First-principles data

W2Se3Te in Cm by r2SCAN+D3(BJ) => highest zone-centre vibration of the computed cell 294.9 cm⁻¹